Simulation summary

Formula	System	Theory	Remark	Result
hydroxylated MgO(111) (bridging OH coverage 13.1 nm⁻²)	reaction O-H* + TiCl4 → O-TiCl3* + HCl (first ligand exchange), surface supercell of 0.91 nm²	transition-state theory on RPBE//r2SCAN+rVV10	r2SCAN+rVV10 missed its lab check on barriers; a lower path may exist; the path was followed in a higher electronic state; the saddle may be that of another motion	log10 of the rate of crossing the barrier in s⁻¹ (from the gas at 1 Torr, per free site, 200 °C) -3.8; log10 of the rate of crossing the barrier in s⁻¹ (from the gas at 1 Torr, per free site, 300 °C) -2.8; log10 of the rate of crossing the barrier in s⁻¹ (from the gas at 1 Torr, per free site, 400 °C) -2.1
Ti interstitial in a-HfSiO4	q = 0, average of the lowest-energy sites of the cells	r2SCAN	this method missed its lab check; a learned potential made the glass	distance from Ti to its nearest atom 2.16 Å
hydroxylated anatase TiO2(001) slab with 4.7 terminally bound OH per nm² of surface	C atom (in C11H24HfN3; bonded to 3 H and N; one of 6 alike) of reacted HfCp(NMe2)3 (turned into C11H24HfN3 (with H from the slab, on O)), areal coverage of 0.78 per square nanometer	PBEsol ΔSCF on r2SCAN+rVV10 geometries	not checked against measurements; the real surface's full reconstruction is left out; other products may be lower	core-level C 1s binding-energy shift (relative to C bonded to 3 H and N in gaseous HfCp(NMe2)3) -0.16 eV
SiF(CH3)3(ads) → SiF(CH3)2(ads) + CH3(ads) on Pt(111)	-	RPBE//rev-vdW-DF2	-	energy of the transition state relative to the gas-phase reactant 1.76 eV
single P adatom on unpassivated W-terminated WC(0001)	-	RPBE	not checked against measurements	adsorption energy from the free atom (negative if bound) -5.183 eV
Ni(PF3)4* → Ni(PF3)3* + PF3* on CH3-precovered (3.9 nm⁻²) Ni/Si-terminated NiSi(111)	A = 1.54 nm²	RPBE//rev-vdW-DF2	the barrier may be too high, as the path starts above the reactants' lowest state; the clean surface was searched harder than the layer	energy of the transition state less that on the clean surface, both relative to the gas 0.99 eV
hexagonal La2O3	Hf_La-O_i complex, charge +2, spin 1/2, about C1 symmetry, nucleus: La with 8 O at 2.34 to 3.14 Å, 4.88 Å from the atom with the most spin	HSE06	the isotropic part lacks core polarization	isotropic ¹³⁹La hyperfine coupling a 5.83 MHz; axial ¹³⁹La hyperfine coupling b (A∥ = a + 2b) 4.32 MHz
clean CoO(100) surface	reaction CoCl2(PMe3)* + 2 H* (on O) → Co vacancy holding 2 H + CoCl2(PMe3)(g) at a top Co atom (originally bonded to 5 O), cell area 1.42 nm²	r2SCAN+rVV10	not checked against measurements; a structure isn't fully relaxed; another spin state is close in energy; includes a rearrangement of the surface	desorption energy of the etch product 3.24 eV